First-principles data

- pseudobrookite Ga₂TiO₅: r²SCAN formation energy per atom -2.5 eV per atom
- yttrium nickelate in No. 62: r2SCAN+rVV10 formation energy per atom -2.6 eV per atom
- K₃Ba(C₂)(CN)₃ in No. 38: r²SCAN formation energy per atom -0.3 eV per atom
- LaY₂C₆ in No. 12: r²SCAN formation energy per atom -0.3 eV per atom
- CaMgSiO4·H2O in Cc: r2SCAN+rVV10 formation energy per atom -2.6 eV per atom
- MgAl2SiN4 in Pmn21: r²SCAN formation energy per atom -1.5 eV per atom
- Mn₃Co₃B₂C in No. 174: r²SCAN formation energy per atom -0.2 eV per atom
- CsAuSe₃ in No. 15: r2SCAN+rVV10 formation energy per atom -0.6 eV per atom
- NaFe3O2N2 in R-3m: r²SCAN formation energy per atom -0.8 eV per atom
- Pm4Lu2O9 in Cm: r²SCAN formation energy per atom -3.7 eV per atom
- Na₂AgI₄ in No. 2: r2SCAN+rVV10 formation energy per atom -0.9 eV per atom
- In2AlIrS6 in R3: r2SCANh formation energy per atom -0.8 eV per atom